First-principles data

When CuKO₂Pd in No. 74 is calculated with r2SCAN, the energy offset between the first and second valence bands is 0.14 eV. We ran r2SCAN+rVV10 on CsP₂S₃Se₄Y in No. 5 and found that its energy offset between the first and second valence bands is 0.20 eV. We ran r2SCAN+rVV10 on C₁₈H₃₀CdN₄O₆S₂ in No. 2 and found that its energy offset between the first and second valence bands is 0.39 eV. We ran r2SCAN+rVV10 on RuTe₄W₂ in No. 1 and found that its energy offset between the first and second valence bands is 0.07 eV.